{"compound": "tetragonal PtCo8", "space_group": "I4/mmm", "system": "neutral O at an interstitial site (O_i), 27-atom cell, Co-rich", "method": "HSE06", "remark": "doubtful: it includes the strain energy of another functional's geometry", "energy of formation [eV]": -1.30}
{"compound": "cubic Co4FeNb", "space_group": "F-43m", "system": "neutral Nb antisite on the Fe site (Nb_Fe), 24-atom cell, from the pure elements", "method": "MACE-MPA-0 (machine-learned potential)", "energy of formation [eV]": -0.35}
{"compound": "monoclinic ZnNa2GeO4", "space_group": "Pc", "system": "neutral native O interstitial (O_i), 32-atom cell, from the pure elements", "method": "SevenNet-0 (machine-learned potential)", "energy of formation [eV]": 1.49}
{"compound": "orthorhombic Ni3Pt2Fe3", "space_group": "Pmmm", "system": "neutral Ni vacancy (V_Ni) (next to 4 Fe, 4 Ni and 4 Pt), 32-atom cell, from the pure elements", "method": "r2SCAN", "energy of formation [eV]": 1.52}
{"compound": "monoclinic Zn6BeS4Te3", "space_group": "Cm", "system": "neutral Te vacancy (V_Te) (next to 2 Be and 2 Zn), 28-atom cell, from the pure elements", "method": "HSE06", "remark": "doubtful: it includes the strain energy of another functional's geometry", "energy of formation [eV]": 3.36}
{"compound": "monoclinic Ga9Fe13", "space_group": "C2/m", "system": "neutral H at an interstitial site (H_i), 44-atom cell, Fe-rich", "method": "BEEF-vdW", "remark": "doubtful: it includes the strain energy of another functional's geometry", "energy of formation [eV]": 0.70}
{"compound": "tetragonal BeSrAsH", "space_group": "P4/nmm", "system": "neutral O at an interstitial site (O_i), 32-atom cell, from the pure elements", "method": "MACE-MPA-0 (machine-learned potential)", "energy of formation [eV]": -3.74}
{"compound": "tetragonal ZnCo2Zr3", "space_group": "P4/mmm", "system": "neutral Zn vacancy (V_Zn), 24-atom cell, from the pure elements", "method": "r2SCAN+rVV10", "remark": "doubtful: the cells may be in different spin or electronic states, so their differences needn't come from the stated change", "energy of formation [eV]": -1.13}
{"compound": "trigonal GaZn2Sc3", "space_group": "P-3m1", "system": "neutral N at an interstitial site (N_i), 36-atom cell, from the pure elements", "method": "HSE06", "remark": "doubtful: it includes the strain energy of another functional's geometry", "energy of formation [eV]": -1.73}
{"compound": "cubic ZnIr7", "space_group": "Fm-3m", "system": "neutral Ir vacancy (V_Ir) (next to 12 Ir), 32-atom cell, Zn-rich", "method": "HSE06", "remark": "doubtful: it includes the strain energy of another functional's geometry", "energy of formation [eV]": 3.61}
{"compound": "hexagonal Ga3RuZr2", "space_group": "P63/mmc", "system": "neutral Zr vacancy (V_Zr), 36-atom cell, from the pure elements", "method": "r2SCAN+SOC", "remark": "doubtful: it includes the strain energy of another functional's geometry", "energy of formation [eV]": 2.08}
{"compound": "TiMoB4", "space_group": "P6/mmm", "system": "neutral B vacancy, 24-atom cell, from the pure elements", "method": "r2SCAN", "energy of formation [eV]": 0.65}
{"compound": "tetragonal MoW2VSi8", "space_group": "P4/mmm", "system": "neutral W antisite on the vanadium site (W_V), 48-atom cell, from the pure elements", "method": "PBEsol", "energy of formation [eV]": 0.24}
{"compound": "cubic Ga2Ti3N", "space_group": "P4132", "system": "neutral Ga vacancy (V_Ga), 24-atom cell, from the pure elements", "method": "LDA", "remark": "doubtful: it includes the strain energy of another functional's geometry", "energy of formation [eV]": 2.72}
{"compound": "hexagonal InPdPtY", "space_group": "P63mc", "system": "neutral native Pd interstitial (Pd_i), 32-atom cell, from the pure elements", "method": "vdW-DF3-opt1", "remark": "doubtful: it includes the strain energy of another functional's geometry", "energy of formation [eV]": -0.30}
{"compound": "orthorhombic SnInNi2", "space_group": "Pmm2", "system": "neutral Sn antisite on the In site (Sn_In) (next to 1 In, 6 Ni and 2 Sn), 24-atom cell, from the pure elements", "method": "r2SCAN+SOC", "energy of formation [eV]": 0.11}
{"compound": "monoclinic Hf4CN3", "space_group": "C2/m", "system": "neutral N vacancy (V_N) (site 1 of 4), 48-atom cell, from the pure elements", "method": "PET-OMAD-S (machine-learned potential)", "energy of formation [eV]": 3.50}
{"compound": "tetragonal Cu2Pt9Co", "space_group": "P4/mmm", "system": "neutral Pt vacancy (V_Pt) (site 3 of 4), 48-atom cell, from the pure elements", "method": "SevenNet-l3i5 (machine-learned potential)", "energy of formation [eV]": 1.09}
{"compound": "Y5BSe4", "space_group": "I4/m", "system": "neutral B vacancy, 40-atom cell, from the pure elements", "method": "r2SCAN+SOC", "remark": "doubtful: it includes the strain energy of another functional's geometry", "energy of formation [eV]": 1.72}
{"compound": "rhombohedral Cu5Rh3", "space_group": "R-3m", "system": "neutral Cu vacancy (V_Cu) (site 3 of 3), 32-atom cell, Rh-rich", "method": "PET-OMAD-S (machine-learned potential)", "energy of formation [eV]": 1.47}
{"compound": "La14InSn", "space_group": "P4/mmm", "system": "neutral In interstitial, 32-atom cell, from the pure elements", "method": "PET-MAD-S 1.6 (machine-learned potential)", "energy of formation [eV]": -0.66}
{"compound": "monoclinic Zn7CdS7Se", "space_group": "Pm", "system": "neutral S vacancy (V_S) (site 4 of 7), 32-atom cell, from the pure elements", "method": "PBEsol", "energy of formation [eV]": 3.65}
{"compound": "GeBi2Sb2Te7", "space_group": "P-3m1", "system": "neutral Sb vacancy, 36-atom cell, from the pure elements", "method": "TM", "remark": "doubtful: it includes the strain energy of another functional's geometry", "energy of formation [eV]": 1.64}
{"compound": "monoclinic WTl2Cl4Br2", "space_group": "C2/m", "system": "neutral Br vacancy (V_Br), 36-atom cell, from the pure elements", "method": "HSE06", "remark": "doubtful: it includes the strain energy of another functional's geometry", "energy of formation [eV]": 1.91}
{"compound": "tetragonal SnIn2Mg9", "space_group": "P4/mmm", "system": "neutral native In interstitial (In_i), 24-atom cell, from the pure elements", "method": "PBEsol", "remark": "doubtful", "energy of formation [eV]": 2.38}
{"compound": "cubic Bi3Zr4", "space_group": "I-43d", "system": "neutral Zr vacancy (V_Zr), 28-atom cell, Zr-rich", "method": "HSE06", "remark": "doubtful: it includes the strain energy of another functional's geometry", "energy of formation [eV]": 0.76}
{"compound": "tetragonal In2ZnZr3", "space_group": "P4/mmm", "system": "neutral O at an interstitial site (O_i), 24-atom cell, from the pure elements", "method": "optPBE-vdW", "remark": "doubtful: it includes the strain energy of another functional's geometry", "energy of formation [eV]": -3.57}
{"compound": "CdZn2O3", "space_group": "Pm", "system": "neutral Cd vacancy (site 1 of 2), 24-atom cell, from the pure elements", "method": "LDA", "remark": "doubtful: it includes the strain energy of another functional's geometry", "energy of formation [eV]": 4.98}
{"compound": "hexagonal Mn6CaAs4", "space_group": "P-6m2", "system": "neutral Ca antisite on the As site (Ca_As) (9-fold site), 33-atom cell, from the pure elements", "method": "BEEF-vdW", "remark": "not the ground state; doubtful: it includes the strain energy of another functional's geometry", "energy of formation [eV]": 4.09}
{"compound": "tetragonal SnAlPt5", "space_group": "P4/mmm", "system": "neutral Pt antisite on the Sn site (Pt_Sn), 28-atom cell, from the pure elements", "method": "PBEsol", "energy of formation [eV]": 1.94}
{"compound": "Ga6NP5", "space_group": "P3m1", "system": "neutral P vacancy (site 3 of 5), 48-atom cell, from the pure elements", "method": "r2SCAN+D4", "energy of formation [eV]": 3.37}
{"compound": "HfTiN", "space_group": "C2/m", "system": "neutral Hf interstitial, 36-atom cell, from the pure elements", "method": "r2SCAN", "remark": "doubtful: the cell, or its vacuum, may be too small for this result", "energy of formation [eV]": 8.49}